{"compound": "Hf4BC3", "space_group": "Pm-3m", "system": "+2.4% uniaxial strain along [111]", "method": "BLYP", "density of states within about 0.2 eV of the Fermi level [states/eV per atom]": 0.279, "energy relative to the unstrained cell [meV/atom]": 8.044, "uniaxial stress, positive in tension [GPa]": 8.093}
{"compound": "HfAuGa", "space_group": "P-62m", "method": "HSE06", "density of states within about 0.2 eV of the Fermi level [states/eV per atom]": 0.414}